{"formula": "Co3 Ru3 Ta1 Ti1", "sg": "P4mm", "xc": "LDA", "mean density of states in a window of roughly ±0.2 eV centred on E_F [states/eV per atom]": 1.211}
{"formula": "Al1 Co1 Ni1", "sg": "I4mm", "xc": "GGA-PBE", "mean density of states in a window of roughly ±0.2 eV centred on E_F [states/eV per atom]": 1.417, "average Fermi velocity [10⁵ m/s]": 1.825, "spin polarisation of the electronic states near the Fermi level [%]": -62.84, "maximum site-projected spin moment [μ_B]": 0.978}
{"formula": "Hf2 N4 Ti1 Zr1", "sg": "Cmmm", "case": "under +5.4% shear between [001] and [010]", "xc": "WC", "mean density of states in a window of roughly ±0.2 eV centred on E_F [states/eV per atom]": 0.358}
{"formula": "Au5 Ca1", "sg": "F-43m", "xc": "GGA-PBEsol", "mean density of states in a window of roughly ±0.2 eV centred on E_F [states/eV per atom]": 0.311}
{"formula": "Al4 Cu1 Ir1", "sg": "P4/mmm", "xc": "r²SCAN", "mean density of states in a window of roughly ±0.2 eV centred on E_F [states/eV per atom]": 0.362}
{"formula": "KYCrO3", "sg": "Imm2", "xc": "GGA-PBE", "remark": "not the ground state", "mean density of states in a window of roughly ±0.2 eV centred on E_F [states/eV per atom]": 0.408, "spin polarisation of the electronic states near the Fermi level [%]": 73.61, "maximum site-projected spin moment [μ_B]": 2.721}
{"formula": "Co1 Pd1", "sg": "R-3m", "case": "+1.5% (10-10) biaxial strain, out-of-plane dimension fixed", "xc": "GGA-PBE", "mean density of states in a window of roughly ±0.2 eV centred on E_F [states/eV per atom]": 1.228, "average Fermi velocity [10⁵ m/s]": 3.271, "spin polarisation of the electronic states near the Fermi level [%]": -76.28, "maximum site-projected spin moment [μ_B]": 1.958, "strain-induced change in total energy [meV per atom]": 7.471, "average in-plane stress (σ_xx + σ_yy)/2 (tensile > 0) [GPa]": 5.743, "experiment": "unstrained Co1 Pd1 (phase not stated): ordered moment 1.97 μB (for Co, neutron diffraction)"}
{"formula": "Ag3 Sn2 Zn3", "sg": "Pm", "case": "+1% (010) biaxial strain, out-of-plane dimension fixed", "xc": "r²SCAN", "mean density of states in a window of roughly ±0.2 eV centred on E_F [states/eV per atom]": 0.286}
{"formula": "B2 RuAl", "sg": "Pm-3m", "case": "-2% (001) biaxial strain", "xc": "LDA", "mean density of states in a window of roughly ±0.2 eV centred on E_F [states/eV per atom]": 0.762, "average Fermi velocity [10⁵ m/s]": 5.697}
{"formula": "S1 Se2 Sn4 Te1", "sg": "Pm", "case": "constrained to the Ge4SSe2Te lattice", "xc": "LDA", "mean density of states in a window of roughly ±0.2 eV centred on E_F [states/eV per atom]": 0.083}
{"formula": "VSbCl", "sg": "P3m1", "case": "on the lattice of TaSbCl", "xc": "vdW-DF-cx", "remark": "doubtful", "mean density of states in a window of roughly ±0.2 eV centred on E_F [states/eV per atom]": 0.621, "spin polarisation of the electronic states near the Fermi level [%]": -15.21}
{"formula": "B2 AgF", "case": "-2% (001) biaxial strain", "xc": "SCAN", "remark": "doubtful", "mean density of states in a window of roughly ±0.2 eV centred on E_F [states/eV per atom]": 0.058}
{"formula": "Ta2NbCN2", "sg": "Pm", "xc": "GGA-PBEsol", "mean density of states in a window of roughly ±0.2 eV centred on E_F [states/eV per atom]": 0.223}
{"formula": "A15 Mo3Si", "xc": "LDA", "mean density of states in a window of roughly ±0.2 eV centred on E_F [states/eV per atom]": 0.485}
{"formula": "ThCr2Si2-type BaRh2As2", "xc": "PW91", "mean density of states in a window of roughly ±0.2 eV centred on E_F [states/eV per atom]": 0.740}
{"formula": "As3 Bi2 Br3 Sb2", "sg": "Cm", "xc": "LDA", "mean density of states in a window of roughly ±0.2 eV centred on E_F [states/eV per atom]": 0.273}
{"formula": "NaCl-type LaTe", "xc": "GGA-PBE", "mean density of states in a window of roughly ±0.2 eV centred on E_F [states/eV per atom]": 0.726, "average Fermi velocity [10⁵ m/s]": 6.164}
{"formula": "NiCu2AuSn2", "sg": "I4mm", "xc": "LAK", "mean density of states in a window of roughly ±0.2 eV centred on E_F [states/eV per atom]": 0.332}
{"formula": "PdCoSi4", "sg": "P4/mmm", "case": "+1.5% biaxial strain in the (001) plane", "xc": "GGA-PBEsol", "mean density of states in a window of roughly ±0.2 eV centred on E_F [states/eV per atom]": 0.209, "strain-induced change in total energy [meV per atom]": 2.403, "average in-plane stress (σ_xx + σ_yy)/2 (tensile > 0) [GPa]": 1.812}
{"formula": "Al2 C1 N1 Zr4", "sg": "P-3m1", "case": "constrained to the Ti4Al2CN lattice", "xc": "rev-vdW-DF2", "mean density of states in a window of roughly ±0.2 eV centred on E_F [states/eV per atom]": 0.434}
{"formula": "Ag2 Cd1 Sn1", "sg": "P3m1", "case": "+1.5% (10-10) biaxial strain", "xc": "GGA-PBE", "mean density of states in a window of roughly ±0.2 eV centred on E_F [states/eV per atom]": 0.342, "average Fermi velocity [10⁵ m/s]": 9.431, "average in-plane stress (σ_xx + σ_yy)/2 (tensile > 0) [GPa]": 0.043}
{"formula": "Bi1 In1 Sr1", "sg": "P6_3/mmc", "xc": "GGA-PBE", "mean density of states in a window of roughly ±0.2 eV centred on E_F [states/eV per atom]": 0.489}
{"formula": "Re", "sg": "P63/mmc", "case": "+3% uniaxial strain along [0001]", "xc": "r²SCAN", "mean density of states in a window of roughly ±0.2 eV centred on E_F [states/eV per atom]": 0.655, "average Fermi velocity [10⁵ m/s]": 6.002, "strain-induced change in total energy [meV per atom]": 23.76, "uniaxial stress σ (positive in tension) [GPa]": 16.98}
{"formula": "Ag1 W3", "sg": "P2/m", "xc": "r²SCAN", "mean density of states in a window of roughly ±0.2 eV centred on E_F [states/eV per atom]": 0.620, "average Fermi velocity [10⁵ m/s]": 3.862}
{"formula": "InAl", "sg": "R-3m", "case": "at 4 GPa", "xc": "RPBE", "mean density of states in a window of roughly ±0.2 eV centred on E_F [states/eV per atom]": 0.409, "average Fermi velocity [10⁵ m/s]": 14.24}
{"formula": "C2 Ge1 Sn3", "sg": "I-4m2", "case": "under uniaxial strain of +0.75% in the [110] direction", "xc": "r²SCAN+D3(BJ)", "remark": "doubtful", "mean density of states in a window of roughly ±0.2 eV centred on E_F [states/eV per atom]": 0.069}
{"formula": "Au2 Ba1 Mn1", "sg": "P4/mmm", "xc": "LDA", "mean density of states in a window of roughly ±0.2 eV centred on E_F [states/eV per atom]": 0.678, "average Fermi velocity [10⁵ m/s]": 4.615, "spin polarisation of the electronic states near the Fermi level [%]": -43.15, "maximum site-projected spin moment [μ_B]": 3.895}
{"formula": "Ag1 Bi2", "sg": "R-3m", "xc": "revPBE", "mean density of states in a window of roughly ±0.2 eV centred on E_F [states/eV per atom]": 0.485}
{"formula": "LaAg2", "sg": "Imma", "case": "+3% biaxial strain in the (010) plane, other dimensions held", "xc": "GGA-PBEsol", "mean density of states in a window of roughly ±0.2 eV centred on E_F [states/eV per atom]": 0.900, "strain-induced change in total energy [meV per atom]": 22.37, "average in-plane stress (σ_xx + σ_yy)/2 (tensile > 0) [GPa]": 4.745}
{"formula": "HfZrTiN3", "sg": "P3m1", "xc": "GGA-PBE", "mean density of states in a window of roughly ±0.2 eV centred on E_F [states/eV per atom]": 0.339}
{"formula": "As5 Ge3", "sg": "R3m", "case": "at a pressure of 1 GPa", "xc": "GGA-PBEsol", "mean density of states in a window of roughly ±0.2 eV centred on E_F [states/eV per atom]": 0.335}
{"formula": "Co1 Mn1 Se2 Zr2", "sg": "R3m", "case": "-3% (0001) biaxial strain", "xc": "optB86b-vdW", "remark": "doubtful", "mean density of states in a window of roughly ±0.2 eV centred on E_F [states/eV per atom]": 0.044}